DFT results

Al at the Σ9 (114)[1-10] symmetric tilt grain boundary in fcc Rh, substituting for Rh, 0.82 solute atoms per nm² | r2SCAN | shortest aluminum-rhodium distance 2.53 Å | Q_Bader of solute Al 2.07 e | grain boundary expansion relative to the clean boundary, measured along the boundary normal 0.00 Å